monoclinic C6 V1 Zr5 (#12)
functional: DFT (LDA)
density of states within about 0.4 eV of the Fermi level: 0.293 states/eV per atom